Calculated properties

HSE06-D3(BJ)//r2SCAN+rVV10 with a ωB97M-V cluster correction predicts that the etch step (*O)2SiF2 + FNO(g) → (*O)SiF3 + *ONO (FNO breaking the Si-O back bond) on hydroxylated (0001) surface of α-quartz SiO₂ with 9.7 geminal Si-OH groups per nm² (1.44 nm² cell) (remark: not checked against measurements) has an adsorption energy before reaction (negative if bound) of -0.32 eV and a reaction energy (from the separated reactants to the product) of 0.56 eV. ωB97X-D3(BJ) gives gaseous BOCl⁺ (doublet, cation of: chlorooxoboron) a B-O distance of 1.303 Å, a B-Cl distance of 1.607 Å and a Cl-B-O angle of 180 degrees. rev-vdW-DF2 gives Ti(NH₃)I₂ adsorbed on TiN(100) exposing both N and Ti atoms a shortest bond from adsorbate Ti to surface N of 1.94 Å, a shortest bond from adsorbate Ti to surface Ti of 2.77 Å, a shortest bond from adsorbate I to surface Ti of 3.03 Å, a Ti-I bond length within the adsorbate of 2.71 Å, a Ti-N bond length within the adsorbate of 2.26 Å and a longest N-H bond length within the adsorbate of 1.03 Å. PBEsol on r2SCAN+rVV10 geometries predicts that a (110) superlattice of perovskite SrTiO3 and BaZrO3 (3 and 1 cation planes in turn, stress-free, space group Pmc21, pseudocubic axes a ≤ b) (remark: not checked against measurements) has a mean Born effective charge of O along a of -3.10 e, a mean Born effective charge of O along b of -3.10 e and a mean Born effective charge of O along c of -2.78 e. one-shot HSE06 on r2SCAN+rVV10 orbitals and geometries gives a free-standing α-Ga₂O₃(11-20) slab (corundum, R-3c) with 6 cation layers (indexed on a 5.0 × 5.0 × 13.4 Å cell, with 2 HF taken up on each face per 39 Å² cell) (remark: not checked against measurements; sensitive to the arrangement of H; the k-mesh can miss a band edge) an electron affinity (from the bulk band edge, mean of both faces) of 4.38 eV. PBEsol on rescaled r2SCAN geometries predicts that an isolated 0.44 nm thick (110) slab of elemental silver (space group No. 225) (3 atomic layers) (remark: this method missed its lab check on elements' work functions) has a work function of 4.41 eV. r2SCAN+rVV10 predicts that w-GaN:Gd with Gd at 8.33% of cation sites ((0001) film at -2% biaxial strain, one quasi-random Ga44Gd4N48 cell, lowest unconstrained path found for polarization reversal in 48 formula units) (remark: 4f levels left out) has a volume per cation site (at the transition state) of 23.64 Å³, a c/a ratio (at the transition state) of 1.714 and a calculated band gap (at the transition state) of 2.20 eV. RPBE//rev-vdW-DF2 gives the reaction SiH2I2* → SiH2I* + I* on Si-terminated tetragonal WSi2(112) an energy of the transition state relative to the gas-phase reactant of 0.51 eV. r2SCAN-D4//ωB97X-D3(BJ) gives the reaction SbOCl₃(g) → SbOCl₂(g) + Cl(g) (remark: not checked against measurements) a bond dissociation energy at 0 K of 2.63 eV. transition-state theory on r2SCAN+rVV10 gives the reaction Et2S2 → C2H5S* + C2H5S* (Et2S2 = diethyl disulfide) on bare Mo(110) (1.12 nm² cell, gas at 10 Pa) (remark: this method missed its lab check on sticking probabilities; an upper limit; no saddle was found) a log10 of the net rate per site in s⁻¹, ignoring competing reactions (150 °C) of 4.4, a log10 of the net rate per site in s⁻¹, ignoring competing reactions (250 °C) of 4.3, a log10 of the net rate per site in s⁻¹, ignoring competing reactions (350 °C) of 4.3 and a log10 of the net rate per site in s⁻¹, ignoring competing reactions (450 °C) of 4.2. ωB97M-V/C-PCM//B3LYP-D4 with no outer waters and a literature proton hydration energy predicts that the aqueous equilibrium [Ir(OH)2(H2O)4]²⁺ ⇌ [Ir(OH)3(H2O)3]⁺ + H⁺ (remark: the same calculation in ωB97M-V/SMD missed its lab check) has a pKa at 25 °C of -9.1. transition-state theory with Eckart tunneling on ωB97M-V//ωB97X-D3(BJ) gives the gas-phase reaction MoOF4 + Si(NH2)(OSiH3)3 → Mo(NHSi(OSiH3)3)(OH)F4 (second reactant: a molecular model of an amino group on oxide; surface modeled: silicon oxynitride) (remark: not checked against measurements) a log10 of the reaction probability per collision (100 °C, high-pressure limit) of -26.2, a log10 of the reaction probability per collision (200 °C, high-pressure limit) of -22.3, a log10 of the reaction probability per collision (300 °C, high-pressure limit) of -19.8 and a log10 of the reaction probability per collision (400 °C, high-pressure limit) of -17.9. HSE predicts that a complex of an O vacancy defect and F at the O position in wurtzite zinc(II) oxide (in the lowest form on its migration path) (remark: a rival form or path lies close; not checked against measurements) has a lowest principal value of the elastic dipole (positive if it expands the crystal) (charge +1, Fermi level at the valence band top) of -3.0 eV, a middle principal value of the elastic dipole (positive if it expands the crystal) (charge +1, Fermi level at the valence band top) of -2.0 eV and a highest principal value of the elastic dipole (positive if it expands the crystal) (charge +1, Fermi level at the valence band top) of -0.1 eV. r²SCAN gives an O atom (neighbours Ga at 1.78 Å (which has 3 O), Ga at 1.90 Å (4 O), In at 2.26 Å (5 O); 2.83 Å from the defect) at an O vacancy (charge +2; the missing O was bonded to 1 In, 1 Ga and 2 Zn; nearest metals In at 2.2 Å, Ga at 2.4 Å, Zn at 2.4 Å, Zn at 2.5 Å and In at 3.6 Å) in a-InGaZnO₄ obtained at a quenching rate of 270 K ps⁻¹ (remark: such values missed their lab check; a learned potential made the glass) a quadrupole coupling C_Q of ¹⁷O of 6.65 MHz and a field-gradient asymmetry η of 0.64. GGA-PBEsol predicts that an anatase cell of 8 TiO₂ units in which aluminum replaces 2 of the titanium atoms and 1 oxygen atom is missing (lowest arrangement found, (101) film at 0% biaxial strain, space group P-1) (remark: not checked against measurements; the anatase cell is partly reconstructed; for one orientation of the dopants) has a strain energy relative to the stress-free cell of 0.0 meV per formula unit and a mean in-plane stress (positive if tensile) of 0.0 GPa. scalar-relativistic ωB97M-V predicts that the Rb–Bi pair (neutral atoms, isolated) (lowest electronic state found, relative to the separate atoms) (remark: not checked against measurements; lacks spin-orbit coupling, which matters here) has an interaction energy (1.1 Å apart) of 191.9 eV, an interaction energy (1.2 Å apart) of 130.3 eV, an interaction energy (1.3 Å apart) of 89.93 eV, an interaction energy (1.4 Å apart) of 62.63 eV, an interaction energy (1.5 Å apart) of 43.81 eV and an interaction energy (1.6 Å apart) of 30.70 eV. r2SCAN-D4//PBE0-D3(BJ) gives the gas-phase reaction ReCp(CO)2(PEt3) → ReCp(CO)2 + PEt3 (remark: not checked against measurements) a bond dissociation enthalpy at 298 K of 304.0 kJ/mol. r²SCAN predicts that an O atom (bonded to 2 In, 1 Ga and 1 Zn; 2.81 Å from the defect) at an O vacancy holding one H (charge +1; as H on metal; the missing O was bonded to 1 In, 1 Ga and 1 Zn; nearest metals Ga at 1.8 Å, In at 2.1 Å, Zn at 2.5 Å, Ga at 2.8 Å and Zn at 3.4 Å) in amorphous mixed oxide of indium, gallium and zinc in the atomic proportions 1:2:1 (remark: not checked against measurements; a learned potential made the glass; without the cell's charged background, about 0.2 eV higher per unit of positive charge; with the core hole its sign may differ) has an initial-state O 1s binding-energy shift (relative to its element's mean in the defect-free film) of 0.33 eV and an initial-state O 1s binding-energy shift (relative to the same atom without the defect) of 0.07 eV. r2SCAN-D4//ωB97X-D3(BJ) predicts that gaseous Sc(OH) (name: hydroxoscandium) has an electronic energy of the triplet relative to the singlet of 0.08 eV. optB88-vdW//rev-vdW-DF2 gives CH₃CC on Ru(0001) (remark: the same calculation in rev-vdW-DF2 missed its lab check) a formation energy (against CH4(g) and H2(g)) of 2.34 eV. r²SCAN gives a Zn atom (bonded to 4 O; 2.64 Å from the defect) (the lower in coupling of 2 such) at interstitial H (charge +1; as a hydroxyl; nearest metals Zn at 2.5 Å, Zn at 2.5 Å, Zn at 2.6 Å, Zn at 2.6 Å and Zn at 2.6 Å) in indium zinc oxide (amorphous, 1 In per 3 Zn) (remark: such values missed their lab check; a learned potential made the glass; includes a lasting rearrangement of the glass) a quadrupole coupling C_Q of ⁶⁷Zn of -26.4 MHz and a field-gradient asymmetry η of 0.69. r2SCAN+rVV10 gives the reaction Si-N + H2O → Si-OH + H-N of one molecule with one Si-N bond in hydrogenated amorphous silicon nitride (SiN:H) with 20% H (modelled as Si44N62H26) (at one 1.71 Å bond picked as typical, with the attacked Si bonded to 4 N, and the leaving N to 3 Si at angles of 111° and 131° to the bond) (remark: the glass is a bond-switching model; other bonds change too; the attacked bond doesn't fully break) a zero-point correction to the transition-state energy (relative to the free gas and the empty glass) of 0.02 eV and a zero-point correction to the reaction energy (from the free gas and the empty glass) of 0.15 eV. RPBE on PBEsol geometries gives Cl interstitial at the 1/2⟨110⟩ edge dislocation in copper (space group No. 225) (Burgers vector 1/2⟨110⟩, line along ⟨112⟩, glide plane (111), one defect per 8.7 Å of line) (remark: the same calculation in r2SCAN missed its lab check) a binding energy to the dislocation (positive if they attract) of 1.77 eV. HSE gives wurtzite GaN with Si on 6.25% of the cation sites and compensating vacancies on 2.08% of the cation sites (stress-free, one quasi-random Ga44Si3N48 cell) (remark: not checked against measurements) a static permittivity perpendicular to c (at fixed strain) of 9.39 and a static permittivity along c (at fixed strain) of 10.31.